When a neutral vacant magnesium site (Va_Mg) in tetragonal MgNiPt₂ (space group P4/mmm, No. 123) (32-atom simulation cell) is calculated with PBEsol+DMFT, the largest lasting moment of a d shell in the paramagnet is 0.409 μB and the largest instantaneous moment of a d shell is 1.050 μB.